DFT results

BaSnO2Se (space group P4/mmm) was studied in GGA-PBE, where its enthalpy of formation equals -1.44 eV atom⁻¹.
TaMoS$_{2}$Se$_{2}$ (space group P$\bar{6}$m2) was studied in DFT-LDA (remark: doubtful: it includes the strain energy of another functional's geometry), where its enthalpy of formation equals -0.90 eV atom⁻¹.